{"compound": "gaseous CdCl", "method": "ωB97M-V//PBE0-D3(BJ)", "ground-state spin multiplicity": 2}
{"compound": "gaseous Ta(NtBu)(NEtMe)2⁺", "system": "rearranged, cation of: (tert-butylimido)bis(ethylmethylamido)tantalum", "method": "ωB97M-V//ωB97X-D3(BJ)", "ground-state spin multiplicity": 1}
{"compound": "gaseous MnCl⁺", "system": "cation of: manganese monochloride", "method": "ωB97M-V//ωB97X-D3(BJ)", "ground-state spin multiplicity": 6}
{"compound": "gaseous MoCl(NMe2)", "system": "name: chloro(dimethylamido)molybdenum", "method": "ωB97M-V//ωB97X-D3(BJ)", "ground-state spin multiplicity": 5}
{"compound": "gaseous Ni(CH2CHCH2)Cl", "method": "ωB97M-V//ωB97X-D3(BJ)", "ground-state spin multiplicity": 1}
{"compound": "gaseous ReO2Br", "system": "name: bromodioxorhenium", "method": "ωB97M-V//ωB97X-D3(BJ)", "ground-state spin multiplicity": 1}
{"compound": "gaseous In(tBu)2⁺", "system": "cation of: bis(tert-butyl)indium", "method": "ωB97M-V//ωB97X-D3(BJ)", "ground-state spin multiplicity": 1}
{"compound": "gaseous AuMe2(PMe3)⁻", "system": "in loosely held pieces, anion of: dimethyl(trimethylphosphine)gold", "method": "ωB97M-V//ωB97X-D3(BJ)", "ground-state spin multiplicity": 1}
{"compound": "gaseous Ru(PMe3)⁺", "system": "cation of: (trimethylphosphine)ruthenium", "method": "ωB97M-V//ωB97X-D3(BJ)", "ground-state spin multiplicity": 4}
{"compound": "gaseous Ru(EtCp)Et(CO)2", "method": "ωB97M-V//PBE0-D3(BJ)", "ground-state spin multiplicity": 1}
{"compound": "gaseous Al(CH3CH(CH3)O)(CH2)(CH3)", "method": "ωB97M-V//ωB97X-D3(BJ)", "ground-state spin multiplicity": 2}
{"compound": "gaseous AlCl(SMe)⁻", "system": "anion of: chloro(methanethiolato)aluminium", "method": "ωB97M-V//ωB97X-D3(BJ)", "ground-state spin multiplicity": 1}
{"compound": "gaseous SiF2(OSiMe3)⁺", "system": "rearranged, cation of: difluoro(trimethylsiloxo)silicon", "method": "ωB97M-V//ωB97X-D3(BJ)", "ground-state spin multiplicity": 1}
{"compound": "gaseous CoF(CO)2", "system": "name: dicarbonylfluorocobalt", "method": "ωB97M-V//ωB97X-D3(BJ)", "ground-state spin multiplicity": 3}
{"compound": "gaseous NOI", "system": "name: iodooxonitrogen", "method": "ωB97M-V//ωB97X-D3(BJ)", "ground-state spin multiplicity": 1}
{"compound": "gaseous NbFCl2", "system": "name: dichlorofluoroniobium", "method": "ωB97M-V//ωB97X-D3(BJ)", "ground-state spin multiplicity": 3}
{"compound": "gaseous TaCl3(OH)⁻", "system": "anion of: trichloro(hydroxo)tantalum", "method": "ωB97M-V//ωB97X-D3(BJ)", "remark": "spin-contaminated", "ground-state spin multiplicity": 1}
{"compound": "gaseous BMe(NMe2)⁻", "system": "anion of: (dimethylamido)(methyl)boron", "method": "ωB97M-V//ωB97X-D3(BJ)", "remark": "more diffuse functions might bind the anion more; the ion is at best metastable", "ground-state spin multiplicity": 1}
{"compound": "gaseous MoCp(NO)⁺", "system": "cation of: (cyclopentadienyl)(nitrosyl)molybdenum", "method": "ωB97M-V//ωB97X-D3(BJ)", "remark": "spin-contaminated", "ground-state spin multiplicity": 2}
{"compound": "gaseous BF(NH3)", "system": "name: amminefluoroboron", "method": "ωB97M-V//ωB97X-D3(BJ)", "ground-state spin multiplicity": 1}
{"compound": "gaseous Mo(C4H6)⁻", "system": "anion of: (butadiene)molybdenum", "method": "ωB97M-V//ωB97X-D3(BJ)", "remark": "a ground state's spin is unsure", "ground-state spin multiplicity": 6}
{"compound": "gaseous Ru(CO)⁻", "system": "anion of: carbonylruthenium", "method": "ωB97M-V//ωB97X-D3(BJ)", "ground-state spin multiplicity": 2}
{"compound": "gaseous SiCl(OSiH3)", "system": "name: chloro(siloxo)silicon", "method": "ωB97M-V//ωB97X-D3(BJ)", "ground-state spin multiplicity": 1}
{"compound": "gaseous Rh(MeCp)(C4H6)⁻", "system": "rearranged, anion of: (butadiene)(methylcyclopentadienyl)rhodium", "method": "ωB97M-V//ωB97X-D3(BJ)", "remark": "the ion is at best metastable", "ground-state spin multiplicity": 2}
{"compound": "gaseous Co(C2H4)2⁺", "system": "cation of: bis(ethylene)cobalt", "method": "ωB97M-V//ωB97X-D3(BJ)", "ground-state spin multiplicity": 3}
{"compound": "gaseous RuOCl⁺", "system": "cation of: chlorooxoruthenium", "method": "ωB97M-V//ωB97X-D3(BJ)", "ground-state spin multiplicity": 1}
{"compound": "gaseous Mn(CO)⁻", "system": "anion of: carbonylmanganese", "method": "ωB97M-V//ωB97X-D3(BJ)", "remark": "spin-contaminated", "ground-state spin multiplicity": 5}
{"compound": "gaseous FeBr(CO)4", "system": "name: bromotetracarbonyliron", "method": "ωB97M-V//ωB97X-D3(BJ)", "ground-state spin multiplicity": 2}
{"compound": "gaseous IrOBr4", "system": "name: tetrabromooxoiridium", "method": "ωB97M-V//ωB97X-D3(BJ)", "ground-state spin multiplicity": 2}
{"compound": "gaseous Ti(NEt2)2⁻", "system": "anion of: bis(diethylamido)titanium", "method": "ωB97M-V//ωB97X-D3(BJ)", "ground-state spin multiplicity": 2}
{"compound": "gaseous GeCl2(OMe)⁺", "system": "cation of: dichloro(methoxo)germanium", "method": "ωB97M-V//ωB97X-D3(BJ)", "ground-state spin multiplicity": 1}
{"compound": "gaseous HO2⁺", "system": "cation of: hydroperoxyl radical", "method": "ωB97M-V//ωB97X-D3(BJ)", "ground-state spin multiplicity": 3}